Q: What does transition-state theory on optB88-vdW//r2SCAN+rVV10 give for acetic acid adsorbed on clean Mo(110) (lateral cell area: 1.12 nm²) (remark: not checked against measurements; the adsorbed molecule has a nearly broken bond)?
A: The Arrhenius activation energy Ea,des for desorption of the intact molecule, T = 250 °C is 1.68 eV, the log10 k_des (k_des in s⁻¹) for desorption of the intact molecule at 150 °C is -1.4, the log10 k_des (k_des in s⁻¹) for desorption of the intact molecule at 250 °C is 2.5, the log10 k_des (k_des in s⁻¹) for desorption of the intact molecule at 350 °C is 5.1 and the log10 k_des (k_des in s⁻¹) for desorption of the intact molecule at 450 °C is 6.9.

Task: estimate the transition-state theory on HSE06-D3(BJ)//r2SCAN+rVV10 result for MoCl5 adsorbed on a full inhibitor layer of benzenethiol (bound by PhSH + OH* → C6H5S* + H2O; 2.7 per nm²) on amorphous Al2O3 with 7.2 OH per nm² (1.11 nm² cell) (remark: not checked against measurements; one patch of a glass that a learned potential made; the slab has a lower form; with estimated vibrations).
Answer: Arrhenius activation energy Ea,des for desorption of the intact molecule, T = 400 °C 1.74 eV, log10 k_des (k_des in s⁻¹) for desorption of the intact molecule at 250 °C 2.7, log10 k_des (k_des in s⁻¹) for desorption of the intact molecule at 400 °C 6.4 and log10 k_des (k_des in s⁻¹) for desorption of the intact molecule at 550 °C 8.8

Task: estimate the transition-state theory on r2SCAN+rVV10 result for HfCl4 adsorbed on a full inhibitor layer of 3-hexyne (bound by hexyne + H* → C6H11*; 2.7 per nm²), less one molecule per cell, on amorphous MoO3 slab with a surface OH density of 4.1 per nm², modeling the native oxide on molybdenum (lateral cell area: 1.46 nm²) (remark: not checked against measurements; one patch of a glass that a learned potential made; with estimated vibrations).
Answer: Arrhenius activation energy Ea,des for desorption of the intact molecule, T = 250 °C 1.09 eV, log10 of the frequency factor for molecular desorption in s⁻¹ at 250 °C 17.8, log10 k_des (k_des in s⁻¹) for desorption of the intact molecule at 150 °C 4.8, log10 k_des (k_des in s⁻¹) for desorption of the intact molecule at 250 °C 7.3 and log10 k_des (k_des in s⁻¹) for desorption of the intact molecule at 350 °C 9.0

Task: estimate the transition-state theory on optB88-vdW//r2SCAN+rVV10 result for HfI4 adsorbed on a full inhibitor layer of (dimethylamino)trimethylsilane (bound by SiMe3(NMe2) → SiC5H14N* + ½ H2; 1.9 per nm²), less one molecule per cell, on bare Ru(0001) (1.57 nm² cell) (remark: not checked against measurements; with estimated vibrations).
Answer: Arrhenius activation energy Ea,des for desorption of the intact molecule, T = 250 °C 4.22 eV, log10 k_des (k_des in s⁻¹) for desorption of the intact molecule at 150 °C -31.7, log10 k_des (k_des in s⁻¹) for desorption of the intact molecule at 250 °C -22.1 and log10 k_des (k_des in s⁻¹) for desorption of the intact molecule at 350 °C -15.6

Task: estimate the transition-state theory on HSE06-D3(BJ)//r2SCAN+rVV10 result for MoCl5 adsorbed on a full inhibitor layer of butanethiol (bound by BuSH → C4H9S* + H*; 0.7 per nm²) on dehydrated a-SiO2 (1.4 free OH nm⁻², strained and exposed Si) (lateral cell area: 1.45 nm²) (remark: not checked against measurements; one patch of a glass that a learned potential made; the slab has a lower form; with estimated vibrations).
Answer: Arrhenius activation energy Ea,des for desorption of the intact molecule, T = 400 °C 0.97 eV, log10 k_des (k_des in s⁻¹) for desorption of the intact molecule at 250 °C 9.1, log10 k_des (k_des in s⁻¹) for desorption of the intact molecule at 400 °C 11.2 and log10 k_des (k_des in s⁻¹) for desorption of the intact molecule at 550 °C 12.5

Q: What does transition-state theory on rev-vdW-DF2//r2SCAN+rVV10 give for bis(ethylcyclopentadienyl)ruthenium adsorbed on a full inhibitor layer of N,N-dimethylaniline (bound by PhNMe2 → C8H10N* + ½ H2; 2.2 per nm²) on pristine TiN(100) (lateral cell area: 1.78 nm²) (remark: not checked against measurements; its electronic state is in doubt; with estimated vibrations)?
A: The Arrhenius activation energy Ea,des for desorption of the intact molecule, T = 250 °C is 0.58 eV, the log10 k_des (k_des in s⁻¹) for desorption of the intact molecule at 150 °C is 11.4 and the log10 k_des (k_des in s⁻¹) for desorption of the intact molecule at 250 °C is 12.7.

Q: What does transition-state theory on optB88-vdW//r2SCAN+rVV10 give for RuO4 adsorbed on a full inhibitor layer of methanesulfonic acid (bound by MeSO3H → CH3SO3* + ½ H2; 5.4 per nm²), less one molecule per cell, on clean Cu(111) (lateral cell area: 1.48 nm²) (remark: not checked against measurements; the inhibitors move aside, over an unknown barrier; the reference layer relaxed to a lower form; with estimated vibrations)?
A: The Arrhenius activation energy Ea,des for desorption of the intact molecule, T = 250 °C is 1.43 eV, the log10 k_des (k_des in s⁻¹) for desorption of the intact molecule at 150 °C is -0.1, the log10 k_des (k_des in s⁻¹) for desorption of the intact molecule at 250 °C is 3.2 and the log10 k_des (k_des in s⁻¹) for desorption of the intact molecule at 350 °C is 5.4.

Q: What does transition-state theory on HSE06-D3(BJ)//r2SCAN+rVV10 give for bis(2,4-dimethylpentadienyl)ruthenium adsorbed on a full inhibitor layer of acetylacetone (enol) (bound by Hacac + NH2* → C5H7O2* + NH3; 3.4 per nm²), less one molecule per cell, on amorphous Si3N4 with 4.3 NH2 and 4.3 NH per nm² (1.16 nm² cell) (remark: not checked against measurements; one patch of a glass that a learned potential made; the slab has a lower form; with estimated vibrations)?
A: The Arrhenius activation energy Ea,des for desorption of the intact molecule, T = 250 °C is 0.70 eV, the log10 k_des (k_des in s⁻¹) for desorption of the intact molecule at 150 °C is 10.6 and the log10 k_des (k_des in s⁻¹) for desorption of the intact molecule at 250 °C is 12.2.

Q: What does transition-state theory on rev-vdW-DF2//r2SCAN+rVV10 give for (cyclopentadienyl)tris(dimethylamido)hafnium adsorbed on a full inhibitor layer of N,N-dimethylaniline (bound by PhNMe2 → C8H10N* + ½ H2; 2.0 per nm²), less one molecule per cell, on clean W(110) (lateral cell area: 1.48 nm²) (remark: not checked against measurements; with estimated vibrations)?
A: The Arrhenius activation energy Ea,des for desorption of the intact molecule, T = 250 °C is 1.86 eV, the log10 k_des (k_des in s⁻¹) for desorption of the intact molecule at 150 °C is 1.8, the log10 k_des (k_des in s⁻¹) for desorption of the intact molecule at 250 °C is 6.0 and the log10 k_des (k_des in s⁻¹) for desorption of the intact molecule at 350 °C is 8.9.

Task: estimate the transition-state theory on optB88-vdW//r2SCAN+rVV10 result for bis(ethylcyclopentadienyl)ruthenium adsorbed on a full inhibitor layer of butanethiol (bound by BuSH + OH* → C4H9S* + H2O; 3.3 per nm²) on amorphous HfO2 with 6.7 OH per nm² (1.19 nm² cell) (remark: not checked against measurements; one patch of a glass that a learned potential made; with estimated vibrations).
Answer: Arrhenius activation energy Ea,des for desorption of the intact molecule, T = 250 °C 0.92 eV, log10 k_des (k_des in s⁻¹) for desorption of the intact molecule at 150 °C 7.3, log10 k_des (k_des in s⁻¹) for desorption of the intact molecule at 250 °C 9.4 and log10 k_des (k_des in s⁻¹) for desorption of the intact molecule at 350 °C 10.8

Task: estimate the transition-state theory on r2SCAN+rVV10 result for MoO2Cl2 adsorbed on a full inhibitor layer of butanethiol (bound by BuSH + OH* → C4H9S* + H2O; 3.0 per nm²), less one molecule per cell, on hydroxylated m-ZrO2(-111) with 4.5 bridging OH/nm² (lateral cell area: 1.33 nm²) (remark: not checked against measurements; with estimated vibrations).
Answer: Arrhenius activation energy Ea,des for desorption of the intact molecule, T = 400 °C 2.31 eV, log10 of the frequency factor for molecular desorption in s⁻¹ at 400 °C 18.7, log10 k_des (k_des in s⁻¹) for desorption of the intact molecule at 250 °C -3.6, log10 k_des (k_des in s⁻¹) for desorption of the intact molecule at 400 °C 1.4 and log10 k_des (k_des in s⁻¹) for desorption of the intact molecule at 550 °C 4.5